{"formula": "AlB2-type vanadium diboride", "sg": "P6/mmm", "case": "no spin", "xc": "r2SCAN", "formation energy from the elements [eV atom⁻¹]": -0.8, "expt.": "VB2 (P6/mmm): formation enthalpy -203.76 kJ/mol (298 K)"}
{"formula": "CrAsS", "sg": "Pca2_1", "xc": "r2SCAN", "calculated energy band gap [eV]": 1.3}
{"formula": "LiRhF4", "sg": "C2/m", "xc": "r2SCAN+rVV10", "formation energy from the elements [eV atom⁻¹]": -2.3}
{"formula": "CaLaMnO4", "sg": "P4/nmm", "xc": "r2SCAN+U+rVV10", "atomic volume [Å3/atom]": 13}